Computed values

At the r2SCAN+SOC level, a nanosheet of tin ditelluride shows a work function Φ of 5.28 eV. At the MS2 level, a nanosheet of TaAsBr (remark: doubtful) shows a work function Φ of 3.87 eV. At the RPBE level, a nanosheet of ReSTe (lattice parameters set to NbSTe values) (remark: doubtful) shows a work function Φ of 3.41 eV. According to DFT-LDA, a nanosheet of ordered ReS1.5Se0.5 (remark: doubtful) has a work function Φ of 4.85 eV. According to DFT (PBEsol), a nanosheet of HfSnSe4 has a work function Φ of 5.92 eV. According to DFT (PBEsol), a sheet of HfTe2 has a work function Φ of 4.75 eV. At the DFT-LDA level, a nanosheet of Ti3Se4Te2 (remark: doubtful) shows a work function Φ of 5.66 eV. At the DFT (PBEsol) level, a sheet of WVS2Te2 (-1.5% biaxial strain in its plane) (remark: doubtful) shows a work function Φ of 4.62 eV. According to WC, a nanosheet of Zr3SnS8 (remark: doubtful) has a work function Φ of 6.57 eV. According to DFT (PBEsol), a nanosheet of HfSnS2Se2 (remark: doubtful) has a work function Φ of 6.04 eV. At the DFT (PBE) level, a nanosheet of zirconium ditelluride shows a work function Φ of 4.87 eV. According to DFT (PBE), a sheet of TiSe2 has a work function Φ of 5.35 eV. According to DFT (PBEsol), a sheet of MoReSe4 has a work function Φ of 4.35 eV. According to PW91, a nanosheet of vanadium ditelluride has a work function Φ of 4.65 eV. At the DFT (r2SCAN) level, a sheet of Nb2S3Se (remark: doubtful) shows a work function Φ of 6.12 eV. At the DFT (PBE) level, a nanosheet of NbMoTe4 (in-plane strain: +0.5%, biaxial) shows a work function Φ of 4.82 eV. At the DFT-LDA level, a sheet of TaS2 (+1.6% biaxial strain in its plane) shows a work function Φ of 5.27 eV. At the DFT (PBEsol) level, a nanosheet of ZrTiP2Cl2 (in-plane strain: +2%, biaxial) (remark: doubtful) shows a work function Φ of 5.54 eV. According to DFT (r2SCAN), a sheet of TaMoSe4 has a work function Φ of 5.61 eV. At the DFT (PBE) level, a nanosheet of ordered Hf0.5Ti0.5Se2 shows a work function Φ of 5.31 eV. At the DFT (PBEsol) level, a nanosheet of VSSe (remark: doubtful) shows a work function Φ of 5.47 eV. According to DFT-LDA, a sheet of CuO (+2.4% uniaxial strain in its plane, at right angles to a shortest lattice vector) has a work function Φ of 5.41 eV. At the DFT (PBE) level, a nanosheet of YCI (in-plane strain: +2.4%, biaxial) shows a work function Φ of 4.45 eV. At the rVV10 level, a nanosheet of ReSeTe shows a work function Φ of 4.23 eV. According to DFT-LDA, a sheet of MnPTe3 has a work function Φ of 4.54 eV. At the DFT (r2SCAN) level, a sheet of MoReS4 shows a work function Φ of 4.54 eV. At the DFT (PBEsol) level, a nanosheet of VSnSe4 (in-plane uniaxial ε = +2%, ⊥ shortest lattice translation, other dimensions kept constant) shows a work function Φ of 5.46 eV. At the DFT (PBE) level, a nanosheet of HfSeTe shows a work function Φ of 4.75 eV. At the DFT (r2SCAN) level, a nanosheet of ZrHfSe2Te2 shows a work function Φ of 4.87 eV. According to DFT-LDA, a sheet of ZrSnTe4 (+2.4% uniaxial strain along a shortest lattice vector) has a work function Φ of 5.44 eV. According to DFT (PBEsol), a nanosheet of NbZrS2Te2 (in-plane strain: +1.2%, biaxial) has a work function Φ of 4.76 eV. At the revPBE level, a nanosheet of Hf3TaS3Se5 (in-plane strain: +2%, biaxial) shows a work function Φ of 4.90 eV.